Computed values

Li8VO6 (space group R-3) by PW91 => largest spin moment on one atom 0.939 μB
Rb2FeNiF6 (space group R3m) by PBE+U => largest spin moment on one atom 3.770 μB
In5Fe5Zr4Sc (space group No. 160) by DFT (PBE) => largest spin moment on one atom 1.560 μB
HgCoCa (space group No. 26) by DFT (PBE) => largest spin moment on one atom 1.400 μB
V2HgP4O14 (space group No. 2) by DFT (r2SCAN) => largest spin moment on one atom 1.850 μB
FeTiO3 (space group No. 161), +2.25% biaxial strain in the (0001) plane, other dimensions held by DFT (PBEsol) => largest spin moment on one atom 3.622 μB, energy relative to the unstrained cell 14.45 meV/atom, mean in-plane stress, positive in tension 10.04 GPa [experiment: unstrained FeTiO3 (ilmenite, R-3): ordered moment = 4 μB (for Fe)]
MnCdTe2 (space group No. 65) by DFT (PBE) => largest spin moment on one atom 4.060 μB
NiCl2 (space group No. 164) by DFT (r2SCAN) => largest spin moment on one atom 1.561 μB [experiment: NiCl2 (CdCl2 type, R-3m): ordered moment = 2.11 μB (for Ni)]